crystal	system	functional	remark	result
bare C54-phase TiSi2(001)	surface Ti atom (bonded to H and 8 Si, and to P of the adsorbate; level with the adsorbate-free surface's top heavy atom) beside reacted PH3 (split into PH2 (on Si and Ti) and H (on Si and Ti)), coverage 0.64 per nm²	PBEsol ΔSCF on r²SCAN+rVV10 geometries	its lab check passed, but had no case like this; the thin slab distorts; the surface is metastable, as it has a lower form; its calibration, in a metal, may not carry over; other products may be lower	EB(Ti 2p3/2) (EF = 0, calibrated to one experimental line) 453.81 eV
bare RuAl (110) substrate	Ti atom (in I3Ti; bonded to 3 I, and to 2 Ru and 2 Al of the surface) of reacted TiI4 (split into I3Ti (on Al and Ru) and I (on Al and Ru)), coverage 1.00 per nm²	r²SCAN ΔSCF on r²SCAN+rVV10 geometries	its lab check passed, but had no case like this; its calibration, in a metal, may not carry over; other products may be lower; less sure for a transition metal in a compound	EB(Ti 2p3/2) (EF = 0, calibrated to one experimental line) 454.54 eV
SiO2(101) (α-cristobalite, single SiOH: 4.9 nm⁻²)	Ti atom (bonded to 4 I, and to O of the surface) of intact adsorbed TiI4, coverage 0.61 per nm²	PBEsol ΔSCF on r²SCAN+rVV10 geometries	its lab check passed, but had no case like this; its calibration, in a metal, may not carry over; less sure for a transition metal in a compound	Ti 2p3/2 XPS peak position on a binding-energy scale zeroed at the adsorbate-free surface's vacuum level and calibrated with one measured line 462.30 eV
monoclinic ZrO2(010) between TiN(001) electrodes with 5.5 more O per nm²	Ti atom (bonded to 1 O at 1.98 Å and 5 N at 2.04 to 2.20 Å; 3.1 Å from the defect's centre; in the electrode's outer plane) at C on O's site (0.8 Å outside the electrode's outer plane) in a stack	r²SCAN ΔSCF	atoms' shifts narrowly missed their lab check; one small model of the interface; includes a wider rearrangement of the stack; atoms move off their sites	EB(Ti 2p3/2) relative to EF, calibrated to one measured peak 455.80 eV; shift in the titanium 2p binding energy from its average in the interior of the electrode in the structure without the defect 0.76 eV
(111)-oriented TiN with O on every N site of the next growth layer and H attached to one of every three such O atoms	surface Ti atom (bonded to 3 O, and to F of the adsorbate; 0.6 Å above the adsorbate-free surface's top heavy atom) beside adsorbed atomic F, coverage 1.08 per nm²	PBEsol ΔSCF on r²SCAN+rVV10 geometries	its lab check passed, but had no case like this; an idealized termination; its calibration, in a metal, may not carry over; a bond of the surface opens	EB(Ti 2p3/2) (EF = 0, calibrated to one experimental line) 455.92 eV
TiN(001)/amorphous HfO2/TiN(001) with an excess of 5.2 O atoms nm⁻²	Ti atom (bonded to 2 O at 1.74 to 1.86 Å and 2 N at 1.96 to 2.00 Å; 1.6 Å from the defect's centre; 1.0 Å outside the electrode's outer plane) at a Ti vacancy (in the electrode's outer plane) in a stack	r²SCAN ΔSCF	atoms' shifts narrowly missed their lab check; one small model of the interface; the stack has a lower, rebuilt form; atoms move off their sites	EB(Ti 2p3/2) relative to EF, calibrated to one measured peak 456.30 eV; shift in the titanium 2p binding energy from its average in the interior of the electrode in the structure without the defect 1.24 eV
(001)-oriented anatase TiO2 after surface hydroxylation (4.7 × 10¹⁴ terminal OH groups/cm²)	Ti atom (in C9H21O3Ti; bonded to 3 O, and to 2 O of the surface) of the adsorbed product of the step O-H* + Ti(OiPr)4 → O-Ti(OiPr)3* + iPrOH, coverage 0.78 per nm²	PBEsol ΔSCF on r²SCAN+rVV10 geometries	its lab check passed, but had no case like this; the real surface's full reconstruction is left out; its calibration, in a metal, may not carry over; the product may have lower forms; less sure for a transition metal in a compound	Ti 2p3/2 XPS peak position on a binding-energy scale zeroed at the adsorbate-free surface's vacuum level and calibrated with one measured line 462.16 eV
clean (010) face of orthorhombic NiSi (Pnma, shortest axis b)	Ti atom (bonded to 4 Cl, and to Si of the surface) of intact adsorbed TiCl4, coverage 0.89 per nm²	r²SCAN ΔSCF on r²SCAN+rVV10 geometries	its lab check passed, but had no case like this; the thin slab distorts; the surface is metastable, as it has a lower form; may be in another magnetic state; its calibration, in a metal, may not carry over; at best metastable, as a reacted form is lower; less sure for a transition metal in a compound	EB(Ti 2p3/2) (EF = 0, calibrated to one experimental line) 453.68 eV